Computed values

AuIrRhZn<sub>3</sub>Zr<sub>3</sub> (P3) was studied in r2SCAN+SOC, where its density of electronic states g(E) within roughly 0.4 eV on either side of the Fermi level equals 0.567 states/eV per atom.